Simulation summary

Formula; System; Method; Remark; Result
dissociation of adsorbed CH3NC(CH3)N into adsorbed CH3C(N)NCH2 and H on Cu(111); -; rev-vdW-DF2; not checked against measurements; ΔE_r (each adsorbed species calculated separately) 0.78 eV
fragmentation CH3NH(a) → CH3(a) + NH(a) on (210)-oriented TiSi with silicon termination (axis convention b < c < a); -; optB88-vdW//rev-vdW-DF2; not checked against measurements; ΔE_r (each adsorbed species calculated separately) -0.66 eV
hydroxylated monoclinic HfO2(-111), with 2.3 terminal OH and 2.3 bridging OH per nm²; reaction aniline → NHPh* + H* (by N-H scission), 1.31 nm² cell; optB88-vdW//r2SCAN+rVV10; "not checked against measurements; the reference surface relaxed to a lower form; the surface rearranged as it relaxed"; E(adsorbed products) − E(separated reactants), with the surface annealed -0.92 eV
the reaction CH3C(C)C(CH2)CH2* → CH2CCH2* + CH3CC* on Al-terminated RuAl(100); -; rev-vdW-DF2; not checked against measurements; ΔE_r (each adsorbed species calculated separately) 0.56 eV
the reaction Ti(N(CH3)2)(Cp)* → Ti(N(CH3)2)* + (Cp)* on Si-terminated C54-TiSi2(111); -; RPBE//rev-vdW-DF2; "this method puts whole depositions too far uphill; the surface itself rearranges"; ΔE_r (each adsorbed species calculated separately) 0.57 eV
surface reaction SiH4_ads + Br_ads → SiH3_ads + HBr_ads on Si-terminated TaSi2(10-12); -; rev-vdW-DF2; not checked against measurements; ΔE_r (each adsorbed species calculated separately) 1.12 eV
hydroxylated α-Al2O3(0001) with 15.3 bridging OH/nm²; reaction O-H* + HfI4 → O-HfI3* + HI (first ligand exchange), slab model with a 1.37 nm² lateral cell; HSE06-D3(BJ)//r2SCAN+rVV10; not checked against measurements; "reaction energy with both reactants and products at infinite separation -1.92 eV; reaction energy ΔE, separated reactants → separated products, at the most favorable site found -2.52 eV; reaction energy excluding product desorption (separated reactants to adsorbed products) -2.46 eV; desorption energy E_des (gaseous product) 0.54 eV"
CCHCHC* + O* -> CCHCC* + OH* on Co (0001); -; RPBE//rev-vdW-DF2; not checked against measurements; ΔE_r (each adsorbed species calculated separately) 0.68 eV
clean Ru(0001); "reaction [C6H6N]* + Ru(cymene)(chd) → [C6H6N]Ru(cymene)* + chd (Ru(cymene)(chd) = (1,3-cyclohexadiene)(p-cymene)ruthenium) at a full inhibitor layer of aniline (bound by aniline → C6H6N* + ½ H2; 1.9 per nm²), less one molecule per cell,, 1.57 nm² of surface per supercell"; r2SCAN+rVV10; not checked against measurements; final-state energy with products adsorbed, relative to reactants at infinite separation -1.58 eV
clean W(110); "reaction [S]* + MoO2Cl2 → Cl* + [S]MoO2Cl* at a full inhibitor layer of butanethiol (bound by BuSH → C4H9* + S* + ½ H2; 2.7 per nm²), 1.48 nm² of surface per supercell"; rev-vdW-DF2//r2SCAN+rVV10; not checked against measurements; "final-state energy with products adsorbed, relative to reactants at infinite separation -0.62 eV; reaction energy to the fully separated products, referenced to the separated reactants 3.56 eV"
NH2/NH-terminated β-Si3N4(0001) (6.0 and 6.0 nm⁻², respectively); "reaction N-SiH3* + N → N-SiH2* + NH (hydrogen abstraction by a radical; following N-H* + SiH3(NiPr2) → N-SiH3* + HNiPr2; the grafted Si is bonded to one NH of the surface), simulation box cross-sectional area: 1.50 nm2"; rev-vdW-DF2//r2SCAN+rVV10; not checked against measurements; "E_rxn (non-interacting reactants to non-interacting products) 0.15 eV; energy change on going from infinitely separated reactants to surface-bound products, before any desorb -0.10 eV; desorption energy of the gaseous byproduct 0.25 eV"
surface reaction H2* + F* → HF* + H* on the Mo(111) surface; -; optB88-vdW//rev-vdW-DF2; not checked against measurements; ΔE_r (each adsorbed species calculated separately) 0.69 eV